rhombohedral cesium oxide Cs₂O (R3̄m) was studied in vdW-DF-cx (remark: doubtful: it includes the strain energy of another functional's geometry), where its enthalpy of formation equals -1.39 eV/atom. Experiment gives Cs2O (hexagonal, R-3m) a formation enthalpy of -346 kJ/mol (298 K).

HAlS2 (Pmn21) was studied in MACE-MPA-0 (machine-learned potential) (remark: doubtful: it includes the strain energy of another functional's geometry), where its enthalpy of formation equals -0.74 eV/atom.

monoclinic Rh₆SnPb intermetallic (C2/m) (C2/m ordered phase) was studied in r2SCAN, where its enthalpy of formation equals -0.12 eV/atom.

Within SevenNet-0 (machine-learned potential), Mo4HfSiN2 (P-6m2) is found to have an enthalpy of formation of -0.38 eV/atom.

MnZn12 (Im-3) was studied in SevenNet-l3i5 (machine-learned potential), where its enthalpy of formation equals 0.01 eV/atom.

monoclinic silver zinc aluminum sulfide Ag₂ZnAl₂S₅ (Cm) was studied in r2SCAN, where its enthalpy of formation equals -0.90 eV/atom.

Within optPBE-vdW, hexagonal YRu₃AlSn intermetallic (P6/mmm) is found to have an enthalpy of formation of -0.23 eV/atom.

monoclinic tantalum platinum sulfide TaPtS₄ (P2/m) was studied in rVV10, where its enthalpy of formation equals -0.70 eV/atom.

Sc8AsP5S2 (Immm) was studied in r2SCAN+SOC (remark: doubtful: it includes the strain energy of another functional's geometry), where its enthalpy of formation equals -1.86 eV/atom.

Within PET-OMAD-S (machine-learned potential), trigonal ordered Hf₀.₂Ti₀.₈SeTe (P3m1) (remark: doubtful: it includes the strain energy of another functional's geometry) is found to have an enthalpy of formation of -0.93 eV/atom.

Within LDA, hexagonal uranium cobalt boride UCo₄B (P6/mmm) (remark: doubtful: it includes the strain energy of another functional's geometry) is found to have an enthalpy of formation of -0.32 eV/atom.

Within HSE06, orthorhombic magnesium cadmium zinc telluride MgCd₂Zn₃Te₆ (Pmm2) is found to have an enthalpy of formation of -0.67 eV/atom.

Within PBEsol, orthorhombic ordered Rb₀.₈Li₀.₂I (Immm) is found to have an enthalpy of formation of -1.54 eV/atom.

Within LDA, tetragonal MnPdGa₂ intermetallic (P4/mmm) (remark: not the ground state; doubtful: it includes the strain energy of another functional's geometry) is found to have an enthalpy of formation of -0.33 eV/atom.

Within PBEsol, WRh2Al (P4/mmm) is found to have an enthalpy of formation of -0.60 eV/atom.

trigonal cesium manganese bismuth chloride CsMnBiCl₆ (P312) was studied in PBEsol, where its enthalpy of formation equals -1.30 eV/atom.

tetragonal MnPd₃Zn₄ intermetallic (P4/mmm) was studied in MACE-MPA-0 (machine-learned potential), where its enthalpy of formation equals -0.41 eV/atom.

Within HSE06, PbHg2SnS4 (Pmmm) (remark: doubtful: it includes the strain energy of another functional's geometry) is found to have an enthalpy of formation of -0.21 eV/atom.

Within MS-B86bl, BaHTeI (P63mc) is found to have an enthalpy of formation of -1.06 eV/atom.

BaSnO3 (R-3m) was studied in PBEsol, where its enthalpy of formation equals -2.19 eV/atom.

Within PBEsol, triclinic indium tin sulfide In₂SnS (P1) is found to have an enthalpy of formation of -0.13 eV/atom.

Within r2SCAN+D3(BJ), monoclinic Ta₃AsS₆ (P2₁/m) (remark: doubtful: it includes the strain energy of another functional's geometry) is found to have an enthalpy of formation of -0.82 eV/atom.

tetragonal ordered Mg₀.₂Cd₀.₄Hg₀.₄Se (I4̄m2) was studied in MS-PBEl (remark: doubtful: it includes the strain energy of another functional's geometry), where its enthalpy of formation equals -0.57 eV/atom.

SrNiYTaO6 (F-43m) was studied in PBEsol, where its enthalpy of formation equals -2.54 eV/atom.

trigonal hafnium tantalum aluminum carbide Hf₃TaAl₂C₂ (P3̄m1) (ordered P3̄m1 structure with 17% unlike-atom pairs) was studied in r2SCAN, where its enthalpy of formation equals -0.77 eV/atom.

Within LDA, Sc4PSeS2 (P2/m) (remark: doubtful: it includes the strain energy of another functional's geometry) is found to have an enthalpy of formation of -2.01 eV/atom.

Within HSE06, Ca2Rh (I4/mmm) is found to have an enthalpy of formation of -0.37 eV/atom.

monoclinic sodium gallium iodide Na₄GaI₅ (C2/m) was studied in PET-OMat-S (machine-learned potential), where its enthalpy of formation equals -1.19 eV/atom.

rhombohedral magnesium gallium selenide MgGa₂Se₄ (R3m) was studied in SevenNet-0 (machine-learned potential), where its enthalpy of formation equals -0.65 eV/atom.

Within PBEsol, In4Al2NAs5 (Pm) is found to have an enthalpy of formation of -0.16 eV/atom.

Within r2SCAN, C15 TaBe₂ (remark: doubtful: it includes the strain energy of another functional's geometry) is found to have an enthalpy of formation of -0.22 eV/atom.

Within PET-OMat-S (machine-learned potential), Y3Co4As4 (Immm) is found to have an enthalpy of formation of -0.82 eV/atom.